Simulation summary

| Formula | Symmetry | System | Method | Remark | Result |
|---|---|---|---|---|---|
| HfZrCN | P4/mmm, tetragonal | (110) surface, slab thickness = 4.6 Å | DFT (PBE) | - | near-Fermi-level density of states (DOS, window half-width ≈ 0.2 eV) 0.324 states/eV per atom |
| CuS2 | Pa-3 | (001) surface, 8.6 Å film | DFT (PBE) | - | near-Fermi-level density of states (DOS, window half-width ≈ 0.2 eV) 0.539 states/eV per atom |
| Mn-Bi compound MnBi | P6<sub>3</sub>/mmc, hexagonal | (10-10) surface, slab thickness = 7.5 Å | DFT (PBE) | - | near-Fermi-level density of states (DOS, window half-width ≈ 0.2 eV) 0.498 states/eV per atom; degree of spin polarisation around E<sub>F</sub> -15.59 %; highest spin magnetic moment among all atomic sites 3.659 Bohr magnetons |
| ordered Hf<sub>0.5</sub>Ti<sub>0.5</sub>N | P4/mmm, tetragonal | (110) surface, slab thickness = 10.9 Å | DFT (PBE) | - | near-Fermi-level density of states (DOS, window half-width ≈ 0.2 eV) 0.396 states/eV per atom |
| ordered W<sub>0.5</sub>Mo<sub>0.5</sub>Si<sub>2</sub> | Imma, orthorhombic | (110) surface, slab thickness = 7.8 Å | DFT-LDA | - | near-Fermi-level density of states (DOS, window half-width ≈ 0.2 eV) 0.446 states/eV per atom |
| LiNiO2 | C2/m | (100) surface, 7.1 Å film | DFT-LDA | - | near-Fermi-level density of states (DOS, window half-width ≈ 0.2 eV) 0.575 states/eV per atom; degree of spin polarisation around E<sub>F</sub> -51.54 %; highest spin magnetic moment among all atomic sites 0.595 Bohr magnetons |
| fluorite-type LuH<sub>2</sub> | - | (110) surface, slab thickness = 10.6 Å | revPBE+D3(BJ) | - | near-Fermi-level density of states (DOS, window half-width ≈ 0.2 eV) 0.236 states/eV per atom |
| LiNbO3-type LiOsO3 | R3c | (11-20) surface, 5.0 Å film | DFT (PBEsol) | - | near-Fermi-level density of states (DOS, window half-width ≈ 0.2 eV) 0.551 states/eV per atom |
| Ir-Pt compound Ir<sub>3</sub>Pt | P6<sub>3</sub>/mmc, hexagonal | (0001) surface, slab thickness = 4.5 Å | DFT (PBEsol) | - | near-Fermi-level density of states (DOS, window half-width ≈ 0.2 eV) 1.316 states/eV per atom |
| AgAl | P-6m2 | - | DFT (PBE) | - | near-Fermi-level density of states (DOS, window half-width ≈ 0.2 eV) 0.241 states/eV per atom; avg. Fermi velocity v<sub>F</sub> 9.911 10⁵ m/s |
| TiMo2 | Fmmm | (001) surface, 6.6 Å film | DFT-LDA | - | near-Fermi-level density of states (DOS, window half-width ≈ 0.2 eV) 1.160 states/eV per atom |
| HfGa | P-6m2 | (11-20) surface, 6.2 Å film | DFT (PBEsol) | - | near-Fermi-level density of states (DOS, window half-width ≈ 0.2 eV) 0.657 states/eV per atom |
| hafnium titanium molybdenum silicide HfTiMo<sub>2</sub>Si<sub>4</sub> | C2/m, monoclinic | - | DFT (r2SCAN) | - | near-Fermi-level density of states (DOS, window half-width ≈ 0.2 eV) 0.228 states/eV per atom |
| NbWCN | P3m1, trigonal | - | DFT (PBEsol) | - | near-Fermi-level density of states (DOS, window half-width ≈ 0.2 eV) 0.150 states/eV per atom |
| cobalt nickel silicide CoNiSi<sub>4</sub> | P4/nmm, tetragonal | (100) surface, slab thickness = 5.6 Å | DFT (PBEsol) | - | near-Fermi-level density of states (DOS, window half-width ≈ 0.2 eV) 0.483 states/eV per atom |
| ordered W<sub>0.6</sub>Mo<sub>0.4</sub> | Fmmm, orthorhombic | - | optB88-vdW | - | near-Fermi-level density of states (DOS, window half-width ≈ 0.2 eV) 0.549 states/eV per atom |
| Nb-Mn compound NbMn | R-3m, rhombohedral | - | DFT (PBEsol) | - | near-Fermi-level density of states (DOS, window half-width ≈ 0.2 eV) 1.000 states/eV per atom; avg. Fermi velocity v<sub>F</sub> 4.448 10⁵ m/s |
| vanadium tungsten nitride VWN<sub>2</sub> | P-6m2, hexagonal | (11-20) surface, slab thickness = 7.1 Å | DFT (PBE) | - | near-Fermi-level density of states (DOS, window half-width ≈ 0.2 eV) 0.524 states/eV per atom |
| Heusler VMn2Al | Fm-3m | (110) surface, 6.1 Å film | DFT (r2SCAN) | doubtful | near-Fermi-level density of states (DOS, window half-width ≈ 0.2 eV) 0.542 states/eV per atom; degree of spin polarisation around E<sub>F</sub> -13.05 %; highest spin magnetic moment among all atomic sites 3.205 Bohr magnetons |
| PbSi3C3Sn | P3m1 | sheet, 2 layers | rev-vdW-DF2 | doubtful: the k-mesh, or the interpolation on it, may be too coarse | near-Fermi-level density of states (DOS, window half-width ≈ 0.2 eV) 0.213 states/eV per atom |
| Cu-Au-Sn compound CuAuSn | - | (001) film, thickness ≈ 13 Å, indexed as {001} in the underlying tetragonal cell | DFT (PBE) | - | near-Fermi-level density of states (DOS, window half-width ≈ 0.2 eV) 0.408 states/eV per atom |
| Ti | - | (0001) film, thickness ≈ 14 Å | DFT (r2SCAN) | - | near-Fermi-level density of states (DOS, window half-width ≈ 0.2 eV) 1.364 states/eV per atom |
| fluorite-type AuIn<sub>2</sub> | - | (110) surface, slab thickness = 11.8 Å | DFT (PBE) | - | near-Fermi-level density of states (DOS, window half-width ≈ 0.2 eV) 0.418 states/eV per atom |
| W2CoB2 | Immm | (100) surface, 6.3 Å film | DFT-LDA | - | near-Fermi-level density of states (DOS, window half-width ≈ 0.2 eV) 0.557 states/eV per atom |
| TiWCN | P3m1, trigonal | - | DFT-LDA | - | near-Fermi-level density of states (DOS, window half-width ≈ 0.2 eV) 0.541 states/eV per atom; avg. Fermi velocity v<sub>F</sub> 2.396 10⁵ m/s |
| orthorhombic IrSi | - | - | DFT (PBEsol) | - | near-Fermi-level density of states (DOS, window half-width ≈ 0.2 eV) 0.369 states/eV per atom |
| niobium tungsten oxide NbWO<sub>4</sub> | Cmmm, orthorhombic | (100) surface, slab thickness = 3.5 Å | DFT-LDA | - | near-Fermi-level density of states (DOS, window half-width ≈ 0.2 eV) 0.588 states/eV per atom |
| L12 Fe<sub>3</sub>Ga | - | (111) surface, slab thickness = 8.4 Å | DFT-LDA | - | near-Fermi-level density of states (DOS, window half-width ≈ 0.2 eV) 1.076 states/eV per atom; degree of spin polarisation around E<sub>F</sub> 3.44 %; highest spin magnetic moment among all atomic sites 1.996 Bohr magnetons |
| Si2CGe | P3m1 | - | DFT (PBE) | - | near-Fermi-level density of states (DOS, window half-width ≈ 0.2 eV) 0.189 states/eV per atom |
| Ti2CN | P4/mmm | - | PW91 | - | near-Fermi-level density of states (DOS, window half-width ≈ 0.2 eV) 0.320 states/eV per atom; avg. Fermi velocity v<sub>F</sub> 5.936 10⁵ m/s |
| Ti-Mo compound TiMo | Cmmm, orthorhombic | (010) surface, slab thickness = 9.2 Å | DFT (r2SCAN) | - | near-Fermi-level density of states (DOS, window half-width ≈ 0.2 eV) 0.973 states/eV per atom |
| hafnium sulfide Hf<sub>2</sub>S | P6<sub>3</sub>/mmc, hexagonal | - | DFT (PBE) | - | near-Fermi-level density of states (DOS, window half-width ≈ 0.2 eV) 0.428 states/eV per atom |